Relaxed structures from a DFT study of an adlayer of OH on Al/Ru-terminated RuAl(110)

They can include metastable forms and reference structures, such as a clean host or a free molecule. Learned potentials proposed many of the starting structures, and made any amorphous part.

A slab (Al32H14O14Ru32), relaxed in rev-vdW-DF2 with the first 32 atoms held:
92
Lattice="10.3674 0 0 -3.4558 9.7744 0 0 0 22.5" pbc="T T F"
Ru 0.864 1.222 6
Al 3.456 1.222 6
Ru 6.048 1.222 6
Al 8.639 1.222 6
Al 0 3.665 6
Ru 2.592 3.665 6
Al 5.184 3.665 6
Ru 7.776 3.665 6
Ru -0.864 6.109 6
Al 1.728 6.109 6
Ru 4.32 6.109 6
Al 6.912 6.109 6
Al -1.728 8.553 6
Ru 0.864 8.553 6
Al 3.456 8.553 6
Ru 6.048 8.553 6
Al 0 0 8.116
Ru 2.592 0 8.116
Al 5.184 0 8.116
Ru 7.776 0 8.116
Ru -0.864 2.444 8.116
Al 1.728 2.444 8.116
Ru 4.32 2.444 8.116
Al 6.912 2.444 8.116
Al -1.728 4.887 8.116
Ru 0.864 4.887 8.116
Al 3.456 4.887 8.116
Ru 6.048 4.887 8.116
Ru -2.592 7.331 8.116
Al 0 7.331 8.116
Ru 2.592 7.331 8.116
Al 5.184 7.331 8.116
Al 0.068 3.68 10.031
Al -1.659 8.567 10.032
Al 8.575 1.107 10.142
Al 3.436 1.286 10.136
Al 5.259 3.647 10.143
Al 6.847 5.994 10.142
Al 1.707 6.173 10.135
Al 3.531 8.534 10.143
Ru 0.776 1.233 10.378
Ru 6.021 1.155 10.354
Ru 7.878 3.615 10.355
Ru 2.63 3.736 10.359
Ru 4.292 6.042 10.354
Ru -0.952 6.12 10.378
Ru 6.15 8.502 10.356
Ru 0.902 8.623 10.359
Ru 2.451 0.025 12.03
Ru -0.852 2.534 12.027
Ru 0.723 4.912 12.03
Ru -2.581 7.42 12.028
Ru 4.322 2.517 12.196
Ru 2.594 7.401 12.196
Ru 6.154 4.791 12.284
Ru 4.428 9.679 12.283
Al 6.933 2.305 12.514
Al 1.768 2.494 12.453
Al 5.204 7.191 12.514
Al 0.04 7.382 12.452
Al 4.62 0.271 13.093
Al 8.562 4.84 13.066
Al 2.891 5.157 13.097
Al 6.836 9.727 13.066
O 4.405 4.309 13.52
O 2.677 9.196 13.514
O 1.197 1.159 13.726
O -0.531 6.047 13.725
O 1.761 3.808 13.856
O 0.035 8.696 13.854
O -0.941 3.401 14.009
O -2.669 8.288 14.009
O 8.889 0.056 14.294
O 4.502 1.637 14.301
H 0.891 3.784 14.331
O 7.161 4.944 14.296
O 2.772 6.525 14.301
H -0.832 8.671 14.334
O 7.041 2.196 14.395
H 4.509 3.813 14.36
O 5.31 7.084 14.396
H 2.783 8.705 14.356
H 8.77 2.88 14.526
H 7.042 7.767 14.526
H 1.596 1.104 14.617
H 7.561 1.39 14.63
H 5.436 1.833 14.61
H -0.132 5.992 14.616
H 5.83 6.278 14.631
H 3.705 6.721 14.611
H 7.049 4.065 14.726
H 5.321 8.951 14.724

A slab (Al32H16O16Ru32), relaxed in rev-vdW-DF2 with the first 32 atoms held:
96
Lattice="10.3674 0 0 -3.4558 9.7744 0 0 0 22.5" pbc="T T F"
Ru 0.864 1.222 6
Al 3.456 1.222 6
Ru 6.048 1.222 6
Al 8.639 1.222 6
Al 0 3.665 6
Ru 2.592 3.665 6
Al 5.184 3.665 6
Ru 7.776 3.665 6
Ru -0.864 6.109 6
Al 1.728 6.109 6
Ru 4.32 6.109 6
Al 6.912 6.109 6
Al -1.728 8.553 6
Ru 0.864 8.553 6
Al 3.456 8.553 6
Ru 6.048 8.553 6
Al 0 0 8.116
Ru 2.592 0 8.116
Al 5.184 0 8.116
Ru 7.776 0 8.116
Ru -0.864 2.444 8.116
Al 1.728 2.444 8.116
Ru 4.32 2.444 8.116
Al 6.912 2.444 8.116
Al -1.728 4.887 8.116
Ru 0.864 4.887 8.116
Al 3.456 4.887 8.116
Ru 6.048 4.887 8.116
Ru -2.592 7.331 8.116
Al 0 7.331 8.116
Ru 2.592 7.331 8.116
Al 5.184 7.331 8.116
Al 3.486 1.199 10.024
Al 5.269 3.613 10.067
Al -0.091 3.707 10.073
Al 1.724 6.133 10.068
Al -1.807 8.553 10.113
Al 8.6 1.227 10.165
Al 6.989 6.132 10.165
Al 3.454 8.55 10.2
Ru 6.019 8.539 10.326
Ru 6.014 1.18 10.361
Ru 0.876 1.291 10.392
Ru 2.636 3.673 10.382
Ru 7.764 3.677 10.377
Ru 4.322 6.04 10.435
Ru -0.819 6.155 10.36
Ru 0.819 8.514 10.472
Ru 2.708 0.061 12.008
Ru 3.982 2.624 11.992
Ru 1.212 4.603 12.011
Ru 5.821 4.915 12.107
Ru -0.711 2.55 12.19
Ru 2.51 7.178 12.165
Ru 7.843 0.034 12.256
Ru -2.564 7.44 12.253
Al 6.571 2.527 12.439
Al 0.021 0.046 12.492
Al 8.606 4.922 12.468
Al 1.822 9.737 12.549
Al 5.108 7.424 12.551
Al -0.077 7.091 12.826
Al 1.713 2.291 13.412
O 8.006 2.352 13.545
O -0.277 5.363 13.582
O 3.914 0.161 13.771
O 1.366 0.508 13.764
O 6.506 0.06 13.941
O 5.404 2.446 13.944
O 7.413 4.877 13.882
O 3.855 7.328 13.91
O 6.414 7.33 13.876
O 1.282 7.573 13.917
O 9.199 0.01 13.95
Al 2.886 4.613 13.965
H 8.137 1.552 14.108
O 4.668 4.912 14.059
O -1.371 7.732 14.051
O 0.121 2.728 14.195
H 6.595 6.406 14.191
H 3.25 8.932 14.304
H 0.524 9.095 14.289
H -1.715 9.516 14.271
H 5.594 1.607 14.425
H 7.48 4.027 14.366
H 5.096 4.069 14.367
H 5.82 8.932 14.437
H 0.005 5.03 14.458
H 4.113 6.61 14.523
H 1.581 6.897 14.596
H -0.239 1.989 14.724
H 3.678 2.466 14.737
H -1.714 7.088 14.698
O 2.793 2.901 14.8
O 2.038 5.504 15.267
H 2.121 5.166 16.171

A slab (Al32H16O16Ru32), relaxed in rev-vdW-DF2 with the first 32 atoms held:
96
Lattice="10.3674 0 0 -3.4558 9.7744 0 0 0 22.5" pbc="T T F"
Ru 0.864 1.222 6
Al 3.456 1.222 6
Ru 6.048 1.222 6
Al 8.639 1.222 6
Al 0 3.665 6
Ru 2.592 3.665 6
Al 5.184 3.665 6
Ru 7.776 3.665 6
Ru -0.864 6.109 6
Al 1.728 6.109 6
Ru 4.32 6.109 6
Al 6.912 6.109 6
Al -1.728 8.553 6
Ru 0.864 8.553 6
Al 3.456 8.553 6
Ru 6.048 8.553 6
Al 0 0 8.116
Ru 2.592 0 8.116
Al 5.184 0 8.116
Ru 7.776 0 8.116
Ru -0.864 2.444 8.116
Al 1.728 2.444 8.116
Ru 4.32 2.444 8.116
Al 6.912 2.444 8.116
Al -1.728 4.887 8.116
Ru 0.864 4.887 8.116
Al 3.456 4.887 8.116
Ru 6.048 4.887 8.116
Ru -2.592 7.331 8.116
Al 0 7.331 8.116
Ru 2.592 7.331 8.116
Al 5.184 7.331 8.116
Al -0.07 3.679 10.04
Al 1.607 6.165 10.043
Al 5.272 3.58 10.053
Al 6.918 6.052 10.086
Al 3.459 8.573 10.085
Al 3.493 1.15 10.159
Al 8.66 1.264 10.185
Al -1.617 8.618 10.184
Ru 0.888 1.273 10.305
Ru -0.937 6.128 10.344
Ru 6.066 1.183 10.443
Ru 2.651 3.69 10.404
Ru 0.88 8.547 10.367
Ru 6.137 8.57 10.365
Ru 7.757 3.645 10.481
Ru 4.286 6.008 10.461
Ru 4.047 2.745 12.036
Ru 1.151 4.641 11.984
Ru 2.856 7.026 12.012
Ru 5.934 4.859 12.075
Ru 7.351 7.486 12.098
Ru 4.42 9.607 12.11
Ru -0.819 2.792 12.233
Ru 2.604 0.23 12.327
Al 0.144 7.058 12.479
Al 0.007 0.417 12.559
Al 8.519 5.125 12.554
Al 1.637 9.472 12.623
Al 6.525 2.17 12.851
O -1.289 8.065 13.199
Al 1.67 2.738 13.573
O 1.398 7.826 13.621
O 6.463 0.317 13.666
O -0.487 5.733 13.72
Al 4.837 7.382 13.679
O 8.015 2.469 13.839
O 7.278 4.87 13.932
Al 2.882 5.154 13.919
O 9.244 0.133 13.971
O 1.406 0.998 14.057
O 5.155 2.571 14.07
O 4.679 5.531 14.118
O 6.636 7.394 14.14
H -1.567 8.016 14.14
O 3.852 0.312 14.164
H 8.36 1.61 14.199
H -0.164 4.927 14.221
H 7.501 3.996 14.346
H 4.853 1.693 14.424
O 0.119 3.285 14.384
H 6.91 6.471 14.393
H 3.364 9.457 14.411
H 1.642 7.27 14.459
H 2.197 0.661 14.563
H 0.483 9.23 14.625
H 3.758 3.151 14.73
H 5.308 5.04 14.69
H 6.001 9.265 14.676
O 2.823 3.505 14.819
H -0.291 2.704 15.049
O 4.074 8.221 15.096
O 2.188 6.151 15.287
H 3.474 7.627 15.589
H 1.652 5.68 15.944

A slab (Al32H16O16Ru32), relaxed in rev-vdW-DF2 with the first 32 atoms held:
96
Lattice="10.3674 0 0 -3.4558 9.7744 0 0 0 22.5" pbc="T T F"
Ru 0.864 1.222 6
Al 3.456 1.222 6
Ru 6.048 1.222 6
Al 8.639 1.222 6
Al 0 3.665 6
Ru 2.592 3.665 6
Al 5.184 3.665 6
Ru 7.776 3.665 6
Ru -0.864 6.109 6
Al 1.728 6.109 6
Ru 4.32 6.109 6
Al 6.912 6.109 6
Al -1.728 8.553 6
Ru 0.864 8.553 6
Al 3.456 8.553 6
Ru 6.048 8.553 6
Al 0 0 8.116
Ru 2.592 0 8.116
Al 5.184 0 8.116
Ru 7.776 0 8.116
Ru -0.864 2.444 8.116
Al 1.728 2.444 8.116
Ru 4.32 2.444 8.116
Al 6.912 2.444 8.116
Al -1.728 4.887 8.116
Ru 0.864 4.887 8.116
Al 3.456 4.887 8.116
Ru 6.048 4.887 8.116
Ru -2.592 7.331 8.116
Al 0 7.331 8.116
Ru 2.592 7.331 8.116
Al 5.184 7.331 8.116
Al 3.459 1.219 10.113
Al 8.643 1.219 10.112
Al 0.004 3.663 10.113
Al 5.187 3.663 10.113
Al 1.732 6.106 10.113
Al 6.915 6.106 10.112
Al 3.459 8.549 10.113
Al -1.723 8.551 10.112
Ru 0.865 1.218 10.376
Ru 6.049 1.218 10.375
Ru 2.593 3.661 10.375
Ru 7.777 3.662 10.375
Ru -0.863 6.105 10.376
Ru 4.321 6.105 10.375
Ru 0.865 8.549 10.375
Ru 6.049 8.549 10.376
Ru 2.579 0.006 12.131
Ru 7.763 0.007 12.129
Ru 9.49 2.45 12.129
Ru 4.307 2.45 12.13
Ru 0.851 4.894 12.13
Ru 6.036 4.894 12.13
Ru 2.579 7.338 12.131
Ru 7.763 7.337 12.128
Al 5.141 0.016 12.565
Al 10.326 0.016 12.567
Al 1.685 2.459 12.566
Al 6.869 2.46 12.566
Al 3.413 4.904 12.564
Al 8.598 4.903 12.567
Al -0.042 7.347 12.567
Al 5.141 7.347 12.565
O 3.851 0.033 13.899
O 9.034 0.034 13.899
O 1.265 0.098 13.857
O 6.449 0.101 13.854
O 0.395 2.477 13.899
O 2.993 2.543 13.856
O 5.578 2.478 13.9
O 8.177 2.543 13.855
O 2.123 4.92 13.899
O 7.306 4.921 13.9
O -0.462 4.986 13.856
O 4.721 4.987 13.854
O -1.334 7.364 13.899
O 1.265 7.431 13.858
O 3.851 7.367 13.9
O 6.449 7.429 13.854
H 3.216 1.656 14.238
H 8.397 1.655 14.238
H -0.238 4.098 14.238
H 4.942 4.1 14.238
H 1.486 6.543 14.24
H 6.672 6.543 14.237
H -1.969 8.985 14.238
H 3.216 8.989 14.238
H 0.465 1.657 14.436
H 5.651 1.657 14.435
H 2.196 4.098 14.433
H 7.377 4.099 14.435
H -1.263 6.543 14.435
H 3.923 6.545 14.435
H 0.469 8.986 14.434
H 5.648 8.987 14.434

A slab (Al32H16O16Ru32), relaxed in rev-vdW-DF2 with the first 32 atoms held:
96
Lattice="10.3674 0 0 -3.4558 9.7744 0 0 0 22.5" pbc="T T F"
Ru 0.864 1.222 6
Al 3.456 1.222 6
Ru 6.048 1.222 6
Al 8.639 1.222 6
Al 0 3.665 6
Ru 2.592 3.665 6
Al 5.184 3.665 6
Ru 7.776 3.665 6
Ru -0.864 6.109 6
Al 1.728 6.109 6
Ru 4.32 6.109 6
Al 6.912 6.109 6
Al -1.728 8.553 6
Ru 0.864 8.553 6
Al 3.456 8.553 6
Ru 6.048 8.553 6
Al 0 0 8.116
Ru 2.592 0 8.116
Al 5.184 0 8.116
Ru 7.776 0 8.116
Ru -0.864 2.444 8.116
Al 1.728 2.444 8.116
Ru 4.32 2.444 8.116
Al 6.912 2.444 8.116
Al -1.728 4.887 8.116
Ru 0.864 4.887 8.116
Al 3.456 4.887 8.116
Ru 6.048 4.887 8.116
Ru -2.592 7.331 8.116
Al 0 7.331 8.116
Ru 2.592 7.331 8.116
Al 5.184 7.331 8.116
Al 8.675 1.231 10.064
Al 0.001 3.681 10.14
Al 5.092 3.655 10.09
Al 6.949 6.118 10.065
Al 3.361 8.544 10.091
Al -1.729 8.567 10.14
Al 3.479 1.24 10.175
Al 1.752 6.127 10.176
Ru 6.114 1.258 10.348
Ru 2.572 3.669 10.322
Ru 4.387 6.145 10.349
Ru 0.843 8.556 10.322
Ru 0.845 1.219 10.365
Ru -0.883 6.106 10.364
Ru 7.715 3.63 10.465
Ru 5.984 8.515 10.466
Ru 6.179 4.829 12.012
Ru 4.455 9.716 12.012
Ru 9.379 2.452 12.118
Ru 7.652 7.34 12.12
Ru 2.57 0.007 12.192
Ru 4.372 2.564 12.243
Ru 0.842 4.894 12.193
Ru 2.647 7.452 12.244
Al 5.121 0.068 12.417
Al 3.393 4.955 12.418
Al 1.641 2.499 12.464
Al -0.086 7.386 12.463
Al 0.039 0.053 12.637
Al -1.691 4.94 12.636
Al 6.793 2.245 12.921
Al 5.066 7.131 12.924
O 6.481 0.486 13.633
O 4.753 5.373 13.636
O 0.387 2.409 13.842
O 2.935 2.455 13.794
O -1.339 7.297 13.842
O 1.209 7.342 13.791
O 9.048 0.055 13.904
O 2.222 4.884 13.874
O 7.319 4.941 13.903
O 0.495 9.771 13.873
O 1.319 0.058 13.969
O 8.201 2.579 14.002
O -0.411 4.945 13.968
O 6.474 7.466 14.004
O 5.487 2.844 14.119
O 3.759 7.732 14.12
H 3.095 1.556 14.177
H 5.078 4.648 14.227
H 1.369 6.442 14.176
H 3.35 9.537 14.228
H -0.219 4.032 14.3
H -1.944 8.92 14.301
H 0.555 1.618 14.405
H 8.551 1.726 14.358
H 2.309 4.028 14.355
H -1.172 6.505 14.405
H 6.823 6.613 14.36
H 0.582 8.915 14.354
H 7.428 4.132 14.452
H 5.701 9.02 14.453
H 5.173 2.156 14.735
H 3.446 7.044 14.736

A slab (Al32H17O17Ru32), relaxed in rev-vdW-DF2 with the first 32 atoms held:
98
Lattice="10.3674 0 0 -3.4558 9.7744 0 0 0 22.5" pbc="T T F"
Ru 0.864 1.222 6
Al 3.456 1.222 6
Ru 6.048 1.222 6
Al 8.639 1.222 6
Al 0 3.665 6
Ru 2.592 3.665 6
Al 5.184 3.665 6
Ru 7.776 3.665 6
Ru -0.864 6.109 6
Al 1.728 6.109 6
Ru 4.32 6.109 6
Al 6.912 6.109 6
Al -1.728 8.553 6
Ru 0.864 8.553 6
Al 3.456 8.553 6
Ru 6.048 8.553 6
Al 0 0 8.116
Ru 2.592 0 8.116
Al 5.184 0 8.116
Ru 7.776 0 8.116
Ru -0.864 2.444 8.116
Al 1.728 2.444 8.116
Ru 4.32 2.444 8.116
Al 6.912 2.444 8.116
Al -1.728 4.887 8.116
Ru 0.864 4.887 8.116
Al 3.456 4.887 8.116
Ru 6.048 4.887 8.116
Ru -2.592 7.331 8.116
Al 0 7.331 8.116
Ru 2.592 7.331 8.116
Al 5.184 7.331 8.116
Al 5.106 3.736 9.999
Al 3.448 8.486 10.046
Al 3.421 1.222 10.12
Al 8.736 1.2 10.124
Al 0.066 3.615 10.054
Al 6.909 6.129 10.115
Al -1.891 8.548 10.148
Al 1.838 6.031 10.245
Ru -0.766 6.213 10.234
Ru 2.588 3.648 10.297
Ru 5.993 8.522 10.341
Ru 0.854 1.211 10.436
Ru 6.124 1.315 10.46
Ru 7.725 3.62 10.498
Ru 4.381 6.114 10.458
Ru 0.774 8.428 10.453
Ru 4.635 2.447 12.014
Ru 6.112 4.607 12.046
Ru 7.368 0.07 12.054
Ru -0.726 9.538 12.098
Ru -0.853 2.569 12.181
Ru -0.1 4.865 12.158
Ru -2.188 6.755 12.22
Ru 2.559 7.788 12.258
Al 1.962 2.489 12.433
Al 6.998 9.393 12.609
Al 4.975 6.824 12.957
Al 4.979 0.207 13.136
O 9.017 0.655 13.269
O 1.261 6.147 13.298
H 7.31 2.996 13.369
Al -0.048 7.457 13.403
O 6.47 7.809 13.566
O 0.702 2.638 13.783
O 1.35 0.082 13.924
O 3.334 2.779 13.89
O 5.246 5.28 13.981
Al 8.515 5.075 14.107
H 1.699 5.743 14.088
O 3.766 7.565 14.123
H 8.68 0.776 14.211
O 7.676 3.393 14.212
H 0.75 1.784 14.284
H 3.5 1.887 14.318
H 6.66 7.763 14.526
H -1.744 9.192 14.554
Al 4.229 4.087 14.763
H 3.376 6.918 14.751
O 4.591 0.585 14.904
H 0.045 4.123 15.025
H 6.398 5.672 14.965
O -0.259 7.939 15.118
O -0.57 4.819 15.339
H 0.657 9.595 15.315
O 7.304 5.856 15.413
O 2.986 5.106 15.476
O 7.677 1.036 15.65
H 4.934 1.951 15.567
H 7.107 0.253 15.704
O 5.287 2.912 15.721
Al 7.098 2.674 15.768
H -0.309 7.205 15.758
H 2.325 4.795 16.113
H 7.36 5.233 16.217
H 8.638 3.954 16.922
O 7.677 3.778 16.991

A slab (Al32H17O17Ru32), relaxed in rev-vdW-DF2 with the first 32 atoms held:
98
Lattice="10.3674 0 0 -3.4558 9.7744 0 0 0 22.5" pbc="T T F"
Ru 0.864 1.222 6
Al 3.456 1.222 6
Ru 6.048 1.222 6
Al 8.639 1.222 6
Al 0 3.665 6
Ru 2.592 3.665 6
Al 5.184 3.665 6
Ru 7.776 3.665 6
Ru -0.864 6.109 6
Al 1.728 6.109 6
Ru 4.32 6.109 6
Al 6.912 6.109 6
Al -1.728 8.553 6
Ru 0.864 8.553 6
Al 3.456 8.553 6
Ru 6.048 8.553 6
Al 0 0 8.116
Ru 2.592 0 8.116
Al 5.184 0 8.116
Ru 7.776 0 8.116
Ru -0.864 2.444 8.116
Al 1.728 2.444 8.116
Ru 4.32 2.444 8.116
Al 6.912 2.444 8.116
Al -1.728 4.887 8.116
Ru 0.864 4.887 8.116
Al 3.456 4.887 8.116
Ru 6.048 4.887 8.116
Ru -2.592 7.331 8.116
Al 0 7.331 8.116
Ru 2.592 7.331 8.116
Al 5.184 7.331 8.116
Al 5.213 3.604 10.018
Al 8.68 1.193 10.107
Al 3.47 1.287 10.122
Al 6.96 5.992 10.089
Al 1.621 6.12 10.078
Al 3.453 8.581 10.083
Al 0.007 3.704 10.191
Al -1.688 8.612 10.235
Ru 2.645 3.737 10.301
Ru -0.928 6.154 10.28
Ru 0.885 8.584 10.325
Ru 0.912 1.235 10.376
Ru 6.073 1.214 10.425
Ru 7.737 3.581 10.385
Ru 4.354 6.056 10.393
Ru 6.108 8.402 10.531
Ru 2.815 7.12 11.985
Ru 5.696 4.918 12.094
Ru 4.489 9.661 12.113
Ru 9.466 2.388 12.155
Ru 4.517 2.728 12.24
Ru 2.897 0.238 12.31
Al 8.63 4.88 12.289
Ru 1.012 5.052 12.268
Ru 7.4 7.131 12.263
Al -0.269 7.462 12.329
Al 1.627 2.714 12.466
Al 1.943 9.51 12.514
Al 0.166 0.038 12.556
Al 6.858 2.289 12.921
O 3.045 2.016 13.323
O 1.192 6.928 13.341
O 4.193 5.855 13.489
O 6.609 0.562 13.695
Al 4.661 7.582 13.748
O -0.688 4.877 13.826
O -1.352 7.316 13.828
O 9.236 0.013 13.918
O 0.508 2.402 13.926
O -2.012 9.746 13.866
O 8.258 2.691 13.983
O 0.781 9.524 13.95
Al 2.78 4.931 14.088
H -0.549 3.982 14.215
O 6.38 7.276 14.161
H -1.852 8.817 14.191
O 5.576 2.825 14.338
H -1.177 6.46 14.289
H 1.346 6.701 14.339
H 0.738 1.562 14.388
H 8.593 1.881 14.43
H 0.437 8.751 14.426
H 3.393 9.692 14.471
H 6.086 9.138 14.59
H 5.454 1.942 14.748
H 6.57 6.432 14.667
H 3.014 2.74 14.86
H 4.354 3.436 15.051
O 3.834 8.332 15.144
H 6.482 4.19 15.194
O 3.359 3.586 15.285
H 7.906 4.737 15.272
O 2.136 6.027 15.406
O 6.987 4.988 15.485
H 3.182 7.744 15.575
H 1.716 5.604 16.171

A slab (Al32H17O17Ru32), relaxed in rev-vdW-DF2 with the first 32 atoms held:
98
Lattice="10.3674 0 0 -3.4558 9.7744 0 0 0 22.5" pbc="T T F"
Ru 0.864 1.222 6
Al 3.456 1.222 6
Ru 6.048 1.222 6
Al 8.639 1.222 6
Al 0 3.665 6
Ru 2.592 3.665 6
Al 5.184 3.665 6
Ru 7.776 3.665 6
Ru -0.864 6.109 6
Al 1.728 6.109 6
Ru 4.32 6.109 6
Al 6.912 6.109 6
Al -1.728 8.553 6
Ru 0.864 8.553 6
Al 3.456 8.553 6
Ru 6.048 8.553 6
Al 0 0 8.116
Ru 2.592 0 8.116
Al 5.184 0 8.116
Ru 7.776 0 8.116
Ru -0.864 2.444 8.116
Al 1.728 2.444 8.116
Ru 4.32 2.444 8.116
Al 6.912 2.444 8.116
Al -1.728 4.887 8.116
Ru 0.864 4.887 8.116
Al 3.456 4.887 8.116
Ru 6.048 4.887 8.116
Ru -2.592 7.331 8.116
Al 0 7.331 8.116
Ru 2.592 7.331 8.116
Al 5.184 7.331 8.116
Al 8.653 1.22 10.008
Al 5.172 3.679 9.978
Al 3.361 1.243 10.117
Al 1.613 6.194 10.089
Al 3.405 8.557 10.065
Al 0.063 3.732 10.176
Al 6.848 6.104 10.171
Al -1.746 8.585 10.218
Ru 2.605 3.791 10.347
Ru -0.952 6.093 10.305
Ru 0.868 8.607 10.325
Ru 6.043 1.225 10.403
Ru 0.832 1.255 10.377
Ru 4.237 6.11 10.426
Ru 7.798 3.676 10.533
Ru 5.995 8.522 10.463
Ru 7.883 0.043 11.972
Ru 9.268 2.44 12.012
Ru 4.616 2.45 12.054
Ru 5.914 4.51 12.121
Ru 1.215 5.023 12.228
Ru 2.904 7.312 12.181
Ru 2.742 0.124 12.339
Ru 7.697 7.212 12.25
Al -0.199 7.389 12.341
Al 1.557 2.614 12.46
Al -3.275 9.715 12.541
Al 1.854 9.671 12.563
Al 5.179 6.949 13.097
O 3.04 1.961 13.243
Al 8.214 4.71 13.183
O 1.249 6.868 13.326
O 9.136 0.173 13.701
O 6.559 0.527 13.859
Al 6.367 2.318 13.856
O 0.416 2.412 13.932
O 8.119 2.866 13.888
O -0.457 4.834 13.87
O 4.892 5.333 13.906
O -1.214 7.256 13.949
O 0.663 9.447 13.948
O 1.362 0.02 13.988
Al 3.174 4.771 13.982
O 6.516 7.594 14.127
O 3.812 7.826 14.107
H -0.117 3.985 14.252
H 1.493 6.564 14.282
H 5.742 9.163 14.298
H 3.487 9.521 14.348
H 0.67 1.579 14.404
H 8.828 2.418 14.411
H -0.925 6.419 14.386
H 0.405 8.62 14.388
H -1.905 8.906 14.367
H 3.185 2.524 14.638
H 6.238 5.188 14.742
H 6.994 7.024 14.759
H 3.42 7.242 14.808
O 7.223 5.139 15.047
O 3.38 3.35 15.23
O 2.442 5.902 15.258
H 4.358 3.206 15.486
O 5.901 2.733 15.565
H 7.21 4.362 15.649
H 2.162 5.483 16.086
H 5.893 1.974 16.171

A slab (Al32H17O17Ru32), relaxed in rev-vdW-DF2 with the first 32 atoms held:
98
Lattice="10.3674 0 0 -3.4558 9.7744 0 0 0 22.5" pbc="T T F"
Ru 0.864 1.222 6
Al 3.456 1.222 6
Ru 6.048 1.222 6
Al 8.639 1.222 6
Al 0 3.665 6
Ru 2.592 3.665 6
Al 5.184 3.665 6
Ru 7.776 3.665 6
Ru -0.864 6.109 6
Al 1.728 6.109 6
Ru 4.32 6.109 6
Al 6.912 6.109 6
Al -1.728 8.553 6
Ru 0.864 8.553 6
Al 3.456 8.553 6
Ru 6.048 8.553 6
Al 0 0 8.116
Ru 2.592 0 8.116
Al 5.184 0 8.116
Ru 7.776 0 8.116
Ru -0.864 2.444 8.116
Al 1.728 2.444 8.116
Ru 4.32 2.444 8.116
Al 6.912 2.444 8.116
Al -1.728 4.887 8.116
Ru 0.864 4.887 8.116
Al 3.456 4.887 8.116
Ru 6.048 4.887 8.116
Ru -2.592 7.331 8.116
Al 0 7.331 8.116
Ru 2.592 7.331 8.116
Al 5.184 7.331 8.116
Al 8.644 1.186 10.03
Al 5.194 3.665 10.005
Al 3.345 1.235 10.118
Al 6.901 6.078 10.133
Al 1.657 6.198 10.091
Al 3.44 8.523 10.058
Al 0.046 3.73 10.2
Al -1.706 8.617 10.189
Ru 2.6 3.765 10.312
Ru -0.907 6.117 10.322
Ru 0.896 8.618 10.318
Ru 6.03 1.188 10.433
Ru 0.81 1.26 10.368
Ru 7.801 3.618 10.457
Ru 4.311 6.059 10.532
Ru 6.017 8.52 10.459
Ru 4.661 2.389 12.035
Ru 4.373 9.735 12.005
Ru 9.188 2.38 12.084
Ru 5.956 4.686 12.109
Ru 7.649 7.338 12.148
Ru 1.291 5.017 12.238
Ru 2.896 7.332 12.191
Ru 2.697 0.114 12.343
Al -0.2 7.424 12.342
Al 1.592 2.593 12.403
Al -1.707 4.947 12.542
Al 0.105 0.035 12.58
Al 1.793 9.638 12.613
O 3.069 1.955 13.229
Al 5.089 6.909 13.167
O 1.243 6.881 13.319
O -0.307 4.768 13.739
O 9.092 0.012 13.819
Al 6.375 2.256 13.842
O 0.453 2.353 13.834
O 6.458 0.438 13.925
O 7.41 4.889 13.941
O -1.214 7.224 13.928
O 8.162 2.453 14.046
O 4.692 5.21 14.025
O 0.568 9.401 13.96
O -2.136 9.761 13.997
H -0.162 3.85 14.102
Al 2.917 4.652 14.123
O 6.517 7.393 14.127
O 3.772 7.745 14.212
H 8.559 1.581 14.317
H 1.42 6.613 14.285
H -1.998 8.849 14.345
H 0.679 1.569 14.39
H -1.01 6.371 14.375
H 6.997 6.59 14.446
H 0.231 8.609 14.417
H 5.774 9.01 14.407
H 3.396 9.435 14.411
H 7.726 4.154 14.513
H 3.072 2.414 14.649
H 5.332 4.814 14.665
H 3.34 7.165 14.889
O 3.188 3.209 15.311
O 5.734 2.932 15.407
O 2.299 5.851 15.361
H 4.184 3.102 15.543
H 6.224 2.73 16.22
H 1.929 5.514 16.19
